| Compound | Theory | Remark | Static dielectric constant κ of the film's parent bulk crystal perpendicular to the interface | Bulk ε_∞ of the film material along the surface normal |
|---|---|---|---|---|
| Rh (100) (Fm-3m) with a ZnGa2O4 (100) (Fd-3m) overlayer | r2SCAN+rVV10 | this method missed its lab check | 10.5 | 3.87 |
| NiAl (110) (Pm-3m) with a HfO2 (110) (Fm-3m) (distorted by relaxation) overlayer | r2SCAN+rVV10 | this method missed its lab check | 31.9 | 4.93 |
| Ti (0001) (P6_3/mmc) with a HfO2 (011) (Pbca) overlayer | r2SCAN+rVV10 | this method missed its lab check | 19.6 | 4.79 |
| Pd (111) (Fm-3m) with an Y2SiO5 (11-1) (C2/c) overlayer | r2SCAN+rVV10 | this method missed its lab check | 11.3 | 3.33 |
| TiAl (110) (P4/mmm) with a LaOF (001) (P4/nmm) overlayer | r2SCAN+rVV10 | this method missed its lab check | 10.7 | 3.15 |
| W (110) (Im-3m) with a LaOF (101) (P4/nmm) overlayer | r2SCAN+rVV10 | this method missed its lab check | 13.5 | 3.42 |
| Pd (100) (Fm-3m) with a MgO (100) (Fm-3m) overlayer | r2SCAN+rVV10 | this method missed its lab check | 9.38 | 3.01 |
| WSi2 (110) (I4/mmm) with a BN (0001) (P6_3/mmc) overlayer | r2SCAN+rVV10 | this method missed its lab check | 3.34 | 2.77 |